Zr₄Ru (space group I4/m), (110) slab, 11.0 Å slab
functional: PET-OMAD-S (machine-learned potential)
E_surf: 1.67 J m⁻²

La₅Ga₂ (space group C2/c), (001) slab, 13.0 Å slab
functional: mBEEF
remark: doubtful: it includes the strain energy of another functional's geometry
E_surf: 0.90 J m⁻²

TiZn₆ (space group R-3m)
functional: SevenNet-0 (machine-learned potential)
isotropic shear modulus μ (Hill approximation): 15.10 GPa
E_Hill: 42.11 GPa
elastic modulus C11: 108.7 GPa
elastic modulus C12: 64.90 GPa
elastic modulus C13: 44.41 GPa
elastic modulus C33: 85.83 GPa

B-V₂O₅ (space group C2/c), ruthenium substitutional on vanadium, sublattice concentration 1/8
functional: HSE06
a-axis lattice constant: 11.92 Å
cell length b: 4.661 Å
c-axis lattice parameter: 5.334 Å
⟨d⟩ from the doped site to its 3 NNs: 1.869 Å
per-atom volume change ΔV/V_0: 0.833 %